DFT results

HSE predicts that F substituting for N complexed with Fe substituting for Ga in wurtzite gallium(III) nitride (charge +1, spin 2, about Cs symmetry, nucleus: Ga with 4 N at 1.91 to 1.96 Å, 3.22 Å from the atom with the most spin, mean of 2 alike) (remark: the isotropic part lacks core polarization) has a gallium-69 hyperfine parameter along the principal axis of weakest coupling of 13.8 MHz, an intermediate-magnitude principal value of the ⁶⁹Ga hyperfine tensor of 14.5 MHz and a largest-magnitude principal value of the ⁶⁹Ga hyperfine tensor of 17.5 MHz.
HSE predicts that Be on Ga's site next to Mg on Ga's site in beta-Ga2O3 in C2/m (charge -1, spin 1/2, on the Ga site with 4 O at a mean 1.84 Å and the Ga site with 6 O at a mean 2.00 Å, about C1 symmetry, nucleus: Ga with 4 O at 1.83 to 1.86 Å, 3.53 Å from the atom with the most spin) (remark: the isotropic part lacks core polarization) has a gallium-69 hyperfine parameter along the principal axis of weakest coupling of -10.9 MHz, an intermediate-magnitude principal value of the ⁶⁹Ga hyperfine tensor of -11.9 MHz and a largest-magnitude principal value of the ⁶⁹Ga hyperfine tensor of -12.2 MHz.